Computed values

r2SCAN predicts that 3C-SiC (F-43m) with O on 3.12% of the C sites (1.5×10²¹ cm⁻³) (periodic array of neutral dopants, at the undoped r2SCAN lattice, site symmetry 3m) (remark: the same calculation in HSE06 missed its lab check; another form is close in energy, and other methods may prefer it) has a SOC-induced change in the optical effective mass (undoped host, rigid-band approximation, same electron concentration) of 0.0 %. PBEsol gives diffusion of Sn along the coincidence interface between Cu(111) and N-terminated TiN(111) (matched at 4:3 surface cells, rotated by 30°, TiN strained by -2.4% and -2.4%) (remark: the same calculation in r2SCAN missed its lab check; an idealized interface) a migration energy of the Sn–vacancy pair on Cu sites along [1̄01] of 1.19 eV and a migration energy of the Sn–vacancy pair on Cu sites along [12̄1] of 1.19 eV. r2SCAN predicts that substitutional hafnium on the aluminum site paired with a hydrogen interstitial defect (Hf_Al–Hᵢ) in alpha-aluminum oxide (R3̄c) (net spin 0 μB at charge 0 and 1 μB at charge -1) (remark: such values missed their lab check) has an energy released on relaxing charge state 0 from the equilibrium geometry of charge state -1 to its own of 1.18 eV, a Huang–Rhys factor for lattice relaxation after the charge-state change -1 → 0, evaluated in charge state 0 of 16, an effective phonon energy ħΩ in charge state 0, along the 0/-1 configuration coordinate of 65 meV, an effective phonon energy ħΩ in charge state -1, along the 0/-1 configuration coordinate of 62 meV and an emission linewidth at 0 K for hole capture by the -1 charge state of 0.73 eV. r2SCAN predicts that sulfur diffusing interstitially in cubic boron arsenide (path: the lowest for long-range travel, charge 0) (remark: an unconfirmed saddle; not checked against measurements) has a lowest principal component of the activation elastic dipole tensor, transition state minus the orientation average of the ground state (positive if the crystal expands) of -13.9 eV, an intermediate principal component of the activation elastic dipole, saddle point minus orientation-averaged ground state (positive if it expands the crystal) of 4.5 eV and a ΔP_max, largest principal elastic dipole of the transition state after subtracting the orientation-averaged ground-state dipole (positive for dilatation of the crystal) of 16.7 eV. RPBE ΔSCF on r2SCAN+rVV10 geometries predicts that a C atom (in C8H12Pt; bonded to H, 2 C and Pt) of reacted Pt(MeCp)Me3 (split into C8H12Pt (on Al and Ru), CH3 (on Al and Ru) and H (on Ru)) on clean (110) surface of RuAl (coverage 1.00 per nm²) (remark: not checked against measurements; other products may be lower) has a core-level C 1s binding-energy shift (relative to C bonded to H, 2 C and Pt in gaseous Pt(MeCp)Me3, a mean over 2 such atoms, after adding the adsorbate-free surface's work function) of -1.58 eV. DD-r2SCAN gives substitutional zinc on the gallium site (ZnGa) in beta-gallium(III) oxide (C2/m) (on the Ga site with 4 O neighbours at a mean 1.84 Å, net spin 1 μB at charge 0 and 0 μB at charge -1, in a metastable form at charge -1) (remark: the host also self-traps holes; such values missed their lab check) a vertical PL energy, valence band hole captured by the defect at q = -1 of 0.59 eV and a vertical absorption energy for exciting a valence band electron to the defect at charge 0 of 3.26 eV. PBEsol gives a single Al adatom on Ta(110) under 1.5% of biaxial tension (remark: the same calculation in r2SCAN+rVV10 missed its lab check on metal adatoms) an energy of adsorption from the free atom (negative for stable adsorption) of -4.003 eV. ωB97M-V/SMD//B3LYP-D4 gives the aqueous cleavage of the Ge-Ge bond of GeH2(OH)-GeH3 (a cluster model of germanium) by HF with H3O⁺ (3 further explicit waters, etchant at 1 mol/L, its parts already together, direct path with no adduct) (remark: this method missed its lab check) a ΔE_elec of the reactant complex vs. separated reactants of -48.2 kJ mol⁻¹, an electronic energy of the transition state relative to the separated reactants (Ge-F forms, Ge-Ge breaks and 3 H transfers) of 93.0 kJ/mol and a ΔE_elec of the product complex vs. separated reactants of -57.6 kJ mol⁻¹.